Simulation summary

Cd2SnS2Se in P3m1; r²SCAN; volume 22.6 Å³/atom